DFT results

DFT-r2SCAN predicts that near-interface oxygen vacancy in a-Al2O3/a-InGaZnO4 (a-Al2O3 side, 2.0 Å from interface 2, site with 2 Al nearest neighbors) (remark: one site in one model; shallow levels aren't counted; a lower structure may be missing) has a q for E_VBM ≤ EF ≤ E_CBM in a-InGaZnO4 of 2 e.
HISS gives a near-interfacial (V_O + NH) defect in a-SiO2/a-InGaZnO4 heterostructure model 2 (5.7 Å into the a-SiO2 from interface 1) (remark: one site in one model; shallow levels aren't counted) a q for E_VBM ≤ EF ≤ E_CBM in a-InGaZnO4 of 0.00 e.